Simulation summary

According to r2SCAN, RhF3 (R-3c) has a mean κ_lat at 300 K with no phonon–isotope scattering (r2SCAN phonon BTE) of 26.22 W m⁻¹ K⁻¹ and a four-phonon (4ph) share of scattering among the phonons responsible for heat transport at 300 K from the Peierls–Boltzmann equation in r2SCAN of 10 %.
According to r2SCAN, LaSb₅O₁₂ (R-3m, rhombohedral) has a mean κ_lat at 300 K with no phonon–isotope scattering (r2SCAN phonon BTE) of 5.33 W m⁻¹ K⁻¹ and a four-phonon (4ph) share of scattering among the phonons responsible for heat transport at 300 K from the Peierls–Boltzmann equation in r2SCAN of 3 %.
At the r2SCAN level, CdSnO3 (Pnma) shows a mean κ_lat at 300 K with no phonon–isotope scattering (r2SCAN phonon BTE) of 4.19 W m⁻¹ K⁻¹ and a four-phonon (4ph) share of scattering among the phonons responsible for heat transport at 300 K from the Peierls–Boltzmann equation in r2SCAN of 24 %.
According to r2SCAN, corundum-type indium sesquioxide has a mean κ_lat at 300 K with no phonon–isotope scattering (r2SCAN phonon BTE) of 15.97 W m⁻¹ K⁻¹ and a four-phonon (4ph) share of scattering among the phonons responsible for heat transport at 300 K from the Peierls–Boltzmann equation in r2SCAN of 4 %.